Calculated properties

r²SCAN+rVV10 run on Ir(111) surface with a (2×2) overlayer of O in fcc hollows at 0.25 ML coverage, gain peak (mostly the bend of CH bonded to two C and Ru; the 2nd highest in wavenumber of 3 such) in the infrared difference spectrum (after less before, reacting groups only, field normal to the surface, 20 cm-1 line width) of the step RuCp2 → C10H9Ru* + H* (RuCp2 dissociates at a C-H bond of a ring), 1.0 nm² per periodic cell (remark: not checked against measurements; the product may have lower forms) finished: gain in integrated IR intensity per cell, taken as that of one line of matching height = 1.5 km/mol
r²SCAN+rVV10 run on NiAl(110) with 4.3 Br per nm² on the terrace, etch step *NiBr + *Br → NiBr2(g) (the Ni is an adatom, and takes Br from the terrace), 0.92 nm² slab cell (remark: not checked against measurements; a structure isn't fully relaxed) finished: ΔEr for forming the adsorbed products, before they desorb = 0.07 eV
r²SCAN run on SiO2 on Si(001), Si dangling bond (backed by three Si, a centre of the Pb family) near the interface, 0.9 Å into the Si from interface 1, total charge 0, reaction: Si-H + H′2 → Si-H′ + HH′ (remark: one path at one site in one model; the same calculation in HSE06 missed its lab check) finished: forward reaction barrier = 2.64 eV, activation energy for the reverse reaction, Ea,r = 2.50 eV, ΔE_rxn = 0.14 eV
PBEsol on HSE06 geometries run on tetragonal hafnium silicate (I4₁/amd, tetragonal), N–N defect pair (NO–NO), defect charge -1, electron spin 1/2, point symmetry ~C1 (remark: this charge is never the stable one) finished: total spin population on the Hf atoms = 0.01 electrons, total spin population on the N atoms = 0.84 electrons, total spin population on the O atoms = 0.13 electrons, total spin population on the Si atoms = 0.02 electrons
HSE06 ΔSCF on r²SCAN+rVV10 geometries run on a-HfO₂ (6.7 OH/nm²), Cl atom (bonded to Ge; accepting an H bond from O; one of 3 alike) of intact adsorbed GeCl4, areal coverage of 0.84 per square nanometer (remark: its lab check passed, but had no case like this; one small patch, and a learned potential made the glass; at best metastable, as a reacted form is lower) finished: BE(Cl 2p3/2) relative to E_vac of the surface prior to adsorption (single-line experimental calibration) = 203.03 eV
rev-vdW-DF2 run on SiO₂(101) (α-cristobalite, 4.9 single silanols/nm²), band of the skeletal bend at Mo bonded to five C and O (mixed with the skeletal bend at C bonded to Mo and O; 2 modes per cell) at the reacting site after the step Mo(CO)6 → Mo(CO)5* + CO, 1.6 nm² per periodic cell (remark: such values missed their lab check in r2SCAN+rVV10; the product may have lower forms) finished: intensity-weighted mean harmonic frequency = 618 cm-1
binary-encounter-Bethe (BEB) theory on G0W0 levels//ωB97X-D3(BJ) run on gaseous ZnMe2(SMe2), name: (dimethyl sulfide)dimethylzinc (remark: not checked against measurements) finished: electron-impact TICS at 10 eV = 0.356 Å², electron-impact TICS at 12 eV = 1.12 Å², electron-impact TICS at 15 eV = 3.21 Å², electron-impact TICS at 20 eV = 7.41 Å², electron-impact TICS at 30 eV = 13.4 Å², electron-impact TICS at 50 eV = 18.3 Å²
r²SCAN+rVV10 run on amorphous Si3N4 with 4.3 NH2 and 4.3 NH per nm², etch step (*N)3Si(NH2) + HF(g) + NH3(g) → (*N)2SiF(NH2) + *NH + NH3(g) (HF breaking the Si-N back bond, with NH3 as the proton's relay), at the Si that starts bonded to N at 1.73, N at 1.73, N at 1.79 and N at 1.79 Å, whose 1.79 Å bond breaks, 1.16 nm² cell (remark: this method missed its lab check on barriers; a higher saddle may lie on the way; a lower path may exist; its edge-sharing tetrahedra may be unusually reactive; one patch of a glass that a learned potential made; one site of one small amorphous model; other bonds change too; the product has a lower form; the saddle covers only a later part of the step; the saddle covers only part of the step; the surface is metastable, as it has a lower form) finished: activation barrier in the backward direction from an intermediate = 0.65 eV
HSE run on wurtzite aluminum nitride (P6₃mc, hexagonal), Hf–Si defect pair (HfAl–SiAl), charge -1, spin 1/2, about Cs symmetry, nucleus: N with 3 Al at 1.86 to 1.89 Å and 1 Hf at 2.11 Å, 2.11 Å from the atom with the most spin, mean of 2 alike finished: p-orbital spin population in the atom's PAW sphere = 0.011 electrons
rev-vdW-DF2 run on solid Pd(C7H5O2)2 (C7H5O2 has SMILES O=c1cccccc1[O-]), P21/c molecular crystal with 4 formula units in the primitive unit cell (remark: this method missed its lab check on differences between like compounds; probably too high, as the crystal has no thermal expansion or disorder) finished: ΔS_sub(298 K, 1 bar) = 220 J/(mol K)
LAK on r²SCAN geometries run on amorphous Ga₂O₃, Ga atom (bonded to 4 O; 3.01 Å from the defect) at interstitial H (charge +1; as a hydroxyl; nearest metals Ga at 2.4 Å, Ga at 2.5 Å, Ga at 3.0 Å, Ga at 3.1 Å and Ga at 3.2 Å) (remark: such values missed their lab check; a learned potential made the glass) finished: C_Q (e²qQ/h) of ⁷¹Ga = -16.7 MHz
r²SCAN run on hexagonal beryllium oxide (P6₃mc, hexagonal), hexagonal wurtzite, tensile loading parallel to [101̄0], cell otherwise free to deform finished: true stress in tension at 1% strain = 4.07 GPa, true stress in tension at 2.5% strain = 9.94 GPa, true stress in tension at 5% strain = 19.0 GPa, true stress in tension at 7.5% strain = 26.9 GPa, true stress in tension at 10% strain = 33.5 GPa, true stress in tension at 12.5% strain = 37.7 GPa